DFT results

- cubic CsCdCl3 (Pm-3m): r²SCAN effective mass of electrons 0.27 m0
- monoclinic CoGe2 (C2/m), (100) facet, 3.6 Å thick: LDA (remark: doubtful: it includes the strain energy of another functional's geometry) surface energy γ 1.3 J/m^2
- monoclinic MnTiS4 (P2/m), free-standing 2D crystal, 1-layer-thick film: r²SCAN largest on-site spin moment 3.041 μ_B
- monoclinic LaCO (C2/m), (010) facet, 4.0 Å thick: PBEsol mean nearest-neighbour distance 1.899 Å, film thickness t from the outermost nuclear positions 1.993 Å, shortest nearest-neighbor distance 1.263 Å
- AlB2-type ZrB2, Zr-site Cu (CuZr), doped with 25% copper: r²SCAN density of electronic states g(E) within roughly 0.4 eV on either side of the Fermi level 0.242 states/eV per atom
- orthorhombic V2MgO5 (Cmcm): PBEsol effective mass of electrons 2.31 m0
- Ba5Ca (Amm2), (110) surface, 9.1 Å film: LDA (remark: doubtful: the cells may differ in a second way, such as a distortion that only some of them made, so their differences needn't come from the stated change) vacuum work function 0.7 eV
- Au2Ga2Sb (P63/mmc), (0001) surface, 6.4 Å film: MGGAC vacuum work function 4.4 eV
- tetragonal Ni2PtCo2 (I4/mmm), (110) facet, 5.5 Å thick: r²SCAN mean nearest-neighbour distance 2.430 Å, film thickness t from the outermost nuclear positions 3.885 Å, shortest nearest-neighbor distance 2.387 Å
- rhombohedral BiSnInAu3 (R3), neutral Bi self-interstitial (Bi_i), 24-atom cell, chemical potentials of the pure elements: r²SCAN (remark: doubtful: the cells may differ in a second way, such as a distortion that only some of them made, so their differences needn't come from the stated change) defect formation energy 0.6 eV
- tetragonal Zn2WTi3 (P4/mmm), Zn-site Ga (GaZn), substitution level 1/8: r²SCAN unit-cell edge length a 3.188 Å, length of lattice vector c 9.237 Å, avg. dopant–NN distance (14 neighbors) 2.926 Å, relative change in volume per atom 0.137 %
- NiAs-type SnIr (P63/mmc), Sn-site Zr (ZrSn), doped with 12.5% zirconium: r²SCAN density of electronic states g(E) within roughly 0.4 eV on either side of the Fermi level 0.447 states/eV per atom